Within RPBE on r2SCAN geometries, an W atom dissolved interstitially in amorphous Ti₄₇N₃₃O₂₀ (relaxed from the largest voids, site-averaged) (remark: the same calculation in r2SCAN missed its lab check; a learned potential made the glass; single hops understate the barrier to diffusion) is found to have a barrier of the easiest single hop of 1.61 eV and a solution energy at the easiest hop's saddle (against bulk W) of 4.18 eV.
the second transition state in the aqueous cleavage of the Si-Si bond of SiF-Si across the dimer of a nine-atom cage cut from Si(100) and capped with H (a cluster model of silicon) by water (3 further explicit waters, in pure water, direct path with no adduct; at this point: 2 H transfers) was studied in B3LYP-D4/C-PCM, where its Si-Si distance (bond to the leaving group) equals 3.935 Å and its magnitude of the imaginary frequency equals 974 cm-1.
The band of the symmetric Si-H stretch of SiH3 bonded to Si (one mode per cell) at the reacting site after the step SiH4(g) → SiH3* + H* (at the two atoms of one dimer (bare Si and bare Si)) on clean Si0.25Ge0.75(001)-2×1 (2.5 nm² per periodic cell) was studied in r2SCAN+rVV10 (remark: the product may have lower forms), where its harmonic wavenumber equals 2187 cm-1, its anharmonic wavenumber (Morse estimate) equals 2109 cm-1 and its harmonic wavenumber with D in place of H equals 1557 cm-1.
A C atom (bonded to 3 H and Hf) of intact adsorbed HfCp2Me2 on Mo(110) with half a monolayer of O adsorbed at three-fold hollows in a (2×1) pattern (surface coverage 0.89 nm⁻²) was studied in RPBE ΔSCF on r2SCAN+rVV10 geometries (remark: not checked against measurements; at best metastable, as a reacted form is lower; the hole is probably overscreened in this small cell), where its core-level C 1s binding-energy shift (relative to C bonded to 3 H and Hf in gaseous HfCp2Me2, after adding the adsorbate-free surface's work function) equals 0.20 eV.
the reaction AlClI* → AlCl* + I* on Al-terminated Al3Ti(110) was studied in r2SCAN+rVV10//rev-vdW-DF2 (remark: the same calculation in rev-vdW-DF2 missed its lab check; the top lies below the separated reactants or products), where its activation barrier from the adsorbed reactant equals 0.21 eV.
Within ωB97M-V//ωB97X-D3(BJ), the gas-phase dissociative electron attachment e⁻ + RuCpCl(CO) → RuCl(CO) + Cp⁻ (remark: not checked against measurements; a ground state's spin is unsure) is found to have a thermochemical threshold energy at 0 K of 2.26 eV.
phosphorus at the Σ5 (001) twist grain boundary in face-centered cubic rhodium (solute coverage of one atom per 0.72 nm²) was studied in PBEsol (remark: the same calculation in r2SCAN missed its lab check), where its segregation energy from a substitutional site in bulk Rh (negative if bound) (most stable site) equals -1.17 eV.
A surface Cu atom (bonded to 9 Cu, and to C of the adsorbate; 0.2 Å above the adsorbate-free surface's top heavy atom; one of 2 alike) beside intact adsorbed hexafluorobutadiene on adsorbate-free Cu(111) (surface coverage 1.14 nm⁻²) was studied in RPBE ΔSCF on r2SCAN+rVV10 geometries (remark: its lab check passed, but had no case like this), where its core-level Cu 2p3/2 binding energy (from the Fermi level, calibrated to one measured line) equals 932.84 eV and its core-level Cu 2p3/2 binding-energy shift (relative to the substrate's own line) equals 0.03 eV.
Within r2SCAN-D4//ωB97X-D3(BJ), the reaction BF₂(NH₂)(g) → BF(NH₂)(g) + F(g) (remark: not checked against measurements) is found to have a bond dissociation energy at 0 K of 7.12 eV.
Within ωB97M-V//ωB97X-D3(BJ), gaseous NiF2 (name: nickel difluoride) (remark: not checked against measurements) is found to have a vertical ionization energy of 12.50 eV, an adiabatic ionization energy of 12.28 eV, a vertical electron affinity of 2.09 eV and an adiabatic electron affinity of 2.22 eV.
Within r2SCAN, Y at a substitutional site (Y(Si)) in diamond cubic silicon (Fd3̄m) (total magnetic moment 1 μB for q = 0 and 0 μB for q = -1) (remark: such values missed their lab check) is found to have a relaxation energy (charge 0, from the geometry of charge -1) of 0.13 eV, a Huang Rhys factor (charge 0, from the geometry of charge -1) of 16, an effective phonon energy (charge 0, along the 0/-1 configuration coordinate) of 8 meV, a relaxation energy (charge -1, from the geometry of charge 0) of 0.18 eV, a Huang Rhys factor (charge -1, from the geometry of charge 0) of 19 and an effective phonon energy (charge -1, along the 0/-1 configuration coordinate) of 9 meV.
Within r2SCAN + Boltzmann transport with a constant relaxation time, D0a TaNi₃ (crystal structure from r2SCAN, cell edges a, c, b in order of increasing length) (remark: this method missed its lab check on Hall coefficients for a constant mean free path; so anisotropic that a polycrystal's value can lie far from the mean) is found to have an ordinary weak-field Hall coefficient at 295 K (negative if electron-like) (field along a) of 7.37 ×10⁻¹⁰ m³/C, an ordinary weak-field Hall coefficient at 295 K (negative if electron-like) (field along b) of 2.70 ×10⁻¹⁰ m³/C, an ordinary weak-field Hall coefficient at 295 K (negative if electron-like) (field along c) of 2.41 ×10⁻¹⁰ m³/C and an ordinary weak-field Hall coefficient at 295 K (negative if electron-like) (averaged over directions) of 4.16 ×10⁻¹⁰ m³/C.
Within HSE06//r2SCAN+rVV10, the removal of one surface atom as SO2(g) on MoS₂ monolayer with an O adatom density of 5.7 nm⁻² (1.40 nm² slab cell) (remark: not checked against measurements; a rebuilt layer, which a real surface needn't reach; an upper bound) is found to have a removal energy (at the easiest site found, with any ligands taken from the surface) of 1.12 eV.
Within ωB97X-D3(BJ), the gas-phase adduct of MoCl₄ with Si₂H₆ preceding oxidative addition to form Mo(SiH₃)₂Cl₄ (2S+1 = 3) is found to have a Si-Si distance (bond that the reaction breaks) of 2.33 Å, a Si-Si Mayer bond order (bond that the reaction breaks) of 0.92, a Mo-Si distance (shorter bond that the reaction forms) of 3.19 Å, a Mo-Si Mayer bond order (shorter bond that the reaction forms) of 0.18, a Mo-Si distance (longer bond that the reaction forms) of 4.01 Å and a Mo-Si Mayer bond order (longer bond that the reaction forms) of 0.00.
The reaction PH2C(CH3)3(g) → PHC(CH3)3* + H* (dissociative adsorption) at the two atoms of one dimer (bare Ge and bare Ge) on otherwise H-covered Ge(001) with a (2×1) reconstruction (in-plane supercell area 2.56 nm²) was studied in HSE06-D3(BJ)//r2SCAN+rVV10 with a ωB97M-V cluster correction (remark: r2SCAN+rVV10 missed its lab check on barriers), where its activation barrier (from the adsorbed state) equals 1.18 eV, its transition-state energy (relative to the separated reactants) equals -0.36 eV and its reverse barrier equals 1.65 eV.
Within RPA@PBEsol//r2SCAN+rVV10, fluorinated m-HfO₂(1̄11) (18.3 F/nm²) with adsorbed H₂S (not dissociated, surface concentration 0.76E14 cm-2) (remark: not checked against measurements; the surface is metastable, as it has a lower form; a bond of the surface opens) is found to have an adsorption energy (negative if bound) of -0.58 eV.
Within ωB97M-V//ωB97X-D3(BJ), the gas-phase DI channel e⁻ + CClBr₂I → 2e⁻ + CClBr₂⁺ + I is found to have a thermochemical threshold energy at 0 K of 9.43 eV.
HfCl4 adsorbed on a full inhibitor layer of benzenethiol (bound by PhSH → C6H5* + S* + ½ H2; 2.0 per nm²) on clean tungsten (110) surface (in-plane cell area 1.48 nm²) was studied in transition-state theory on optB88-vdW//r2SCAN+rVV10 (remark: not checked against measurements; with estimated vibrations), where its Arrhenius activation energy of molecular desorption (250 °C) equals 1.17 eV, its log10 of the rate constant of molecular desorption in s⁻¹ (150 °C) equals 4.3, its log10 of the rate constant of molecular desorption in s⁻¹ (250 °C) equals 7.0 and its log10 of the rate constant of molecular desorption in s⁻¹ (350 °C) equals 8.8.
Within PBEsol ΔSCF on r2SCAN+rVV10 geometries, a surface Ni atom (bonded to 4 Si, and to S of the adsorbate; 0.1 Å above the adsorbate-free surface's top heavy atom) beside reacted SOCl2 (split into OS (on Ni and Si) and 2 × Cl (on Si)) on NiSi(010) (clean surface, Pnma indexing, b = shortest axis) (surface coverage 0.89 nm⁻²) (remark: its lab check passed, but had no case like this; the thin slab distorts; the surface is metastable, as it has a lower form; its calibration, in a metal, may not carry over; other products may be lower) is found to have a core-level Ni 2p3/2 binding energy (from the Fermi level, calibrated to one measured line) of 852.96 eV.
gaseous HfF2Cl (name: chlorodifluorohafnium) was studied in binary-encounter-Bethe (BEB) theory on Hartree-Fock orbitals with an ωB97M-V threshold (remark: not checked against measurements; Hartree-Fock's electronic state may differ from DFT's), where its total electron-impact ionization cross section at 70 eV equals 8.36 Å², its total electron-impact ionization cross section at 100 eV equals 8.43 Å², its total electron-impact ionization cross section at 200 eV equals 7.11 Å², its total electron-impact ionization cross section at 500 eV equals 4.42 Å² and its total electron-impact ionization cross section at 1000 eV equals 2.75 Å².
the gas-phase reaction GeMe3(hfac) → GeMe3 + hfac (hfac: hexafluoroacetylacetonato) was studied in PBE0-D3(BJ) (remark: not checked against measurements), where its bond dissociation enthalpy at 298 K equals 358.5 kJ/mol and its reaction entropy at 298 K and 1 bar equals 198 J/(mol K).
Interstitial H (Hᵢ) in 3C-silicon carbide (F4̄3m) (3C polytype, charge 0, spin 1/2, about Cs symmetry, nucleus: C with 4 Si at 1.88 to 1.89 Å, 3.56 Å from the atom with the most spin, mean of 3 alike) was studied in PBEsol on HSE06 geometries (remark: this charge is never the stable one; the cell is far too small for this state), where its isotropic ¹³C hyperfine coupling a equals 22.8 MHz, its axial ¹³C hyperfine coupling b (A∥ = a + 2b) equals 0.06 MHz and its net spin on the atom (in its Voronoi cell) equals 0.004 electrons.
Within HSE06, an N vacancy near the interface of SiO2 on the polar faces of GaN (3.9 Å into the GaN from interface 1, the Ga face, (0001), of GaN against SiO2, at a site bonded to 4 Ga) (remark: one site in one model) is found to have a net spin moment (charge state +1) of 0.00 μB and a shortest distance across the vacancy, Ga-Ga (charge state +1) of 3.13 Å.
Within HSE06 (partly with r2SCAN force constants) + T-matrix and Boltzmann transport, a Ca substitutional on In (Ca(In)) in cubic indium arsenide (F4̄3m) (net charge -1 per defect, number density 1 x 10^20/cm^3, scattering by free charge carriers excluded) (remark: the same calculation in r2SCAN missed its lab check on dopants that give free carriers; the defect's scattering is probably a little low) is found to have a mean phonon-defect scattering rate from the force-constant change alone (0.5 THz) of 0.32 ns⁻¹, a mean phonon-defect scattering rate from the force-constant change alone (1 THz) of 25 ns⁻¹, a mean phonon-defect scattering rate from the force-constant change alone (1.5 THz) of 76 ns⁻¹ and a mean phonon-defect scattering rate from the force-constant change alone (2 THz) of 38 ns⁻¹.